DFT results

[PET-MAD-S 1.6 (machine-learned potential)] MoSe2, 2D form, uniaxial strain ε_xx = -0.5%, x ∥ shortest lattice vector: lowest optical phonon at the zone centre (negative if imaginary) = 155.5 cm⁻¹
[LDA] MgZn2S3 (space group No. 156): lowest optical phonon at the zone centre (negative if imaginary) = 58.27 cm⁻¹
[PBEsol] Ge4C (space group No. 119): lowest optical phonon at the zone centre (negative if imaginary) = 50.76 cm⁻¹
[PET-OMat-S (machine-learned potential)] D022 TaAl3 (space group I4/mmm), +2% uniaxial strain along [001]: lowest optical phonon at the zone centre (negative if imaginary) = 156.8 cm⁻¹
[PBEsol] Pb2SnTiO6 (space group No. 123): lowest optical phonon at the zone centre (negative if imaginary) = -168.8 cm⁻¹
[Tersoff (force field)] ZnO, (0001) in-plane biaxial strain of +1.5%: lowest optical phonon at the zone centre (negative if imaginary) = 159.9 cm⁻¹
[LDA] ordered Mg0.5Hg0.5S (space group No. 160), [11-20] axis strained uniaxially by -2.4%: lowest optical phonon at the zone centre (negative if imaginary) = 41.47 cm⁻¹
[MACE-MPA-0 (machine-learned potential)] ordered Ge0.75Si0.25 (space group No. 156), (0001)-plane biaxial strain: +2.4%, cell clamped out of plane: lowest optical phonon at the zone centre (negative if imaginary) = 61.96 cm⁻¹
[PET-OMAD-S+D3(BJ) (machine-learned potential)] ordered W0.5Mo0.5S2 (space group No. 187), +1.5% uniaxial deformation along [0001], cell otherwise fixed: lowest optical phonon at the zone centre (negative if imaginary) = 33.87 cm⁻¹
[AM05] CuAu-I ordered InGaAs2 (space group P-4m2): lowest optical phonon at the zone centre (negative if imaginary) = 60.42 cm⁻¹
[SevenNet-l3i5 (machine-learned potential)] ZrSe2 (space group Fm-3m): lowest optical phonon at the zone centre (negative if imaginary) = 115.2 cm⁻¹
[PBE] β-quartz GeO2: lowest optical phonon at the zone centre (negative if imaginary) = -108.9 cm⁻¹